First-principles data

[transition-state theory on rev-vdW-DF2//r2SCAN+rVV10] amorphous HfO2 with 6.7 × 10¹⁴ F atoms/cm², reaction [C4H9S]* + MoO2Cl2 → Cl* + [C4H9S]MoO2Cl at a full inhibitor layer of butanethiol (bound by BuSH + F* → C4H9S* + HF; 4.2 per nm²), at a gas pressure of 10 Pa, in a 1.19 nm² simulation cell (remark: not checked against measurements; an unconfirmed saddle; one patch of a glass that a learned potential made; the slab has a lower form; with estimated vibrations): kB T² d ln k/dT for the reaction from the adsorbed state at 400 °C = 0.39 eV, log10 of the forward rate constant from the adsorbed state (s⁻¹) at 400 °C = 10.3, log10 of the reverse rate constant in s⁻¹ at 400 °C = 11.4, log10 of the reaction probability at 400 °C = -2.0